Simulation summary

compound	case	functional	remark	minimum B–host separation [angstrom]	B coordination number
an extra B atom in amorphous TaN	mean over cells, at the most stable site	r2SCAN meta-GGA	a most stable site has a host atom moved to another place, and a lower one may have been missed; a learned potential made the glass	2.17	6